{"formula": "Rb3Te2Se", "sg": "P3, trigonal", "xc": "HSE06", "remark": "doubtful: the cell and its end members may not have kept one structure", "RbSe–RbTe mixing energy (P-62m endmembers as reference) [meV/atom]": 6.206}
{"formula": "Rb6TeSe5", "sg": "P31m", "xc": "vdW-DF2", "remark": "doubtful: the cell and its end members may not have kept one structure", "RbSe–RbTe mixing energy (P-62m endmembers as reference) [meV/atom]": 4.998}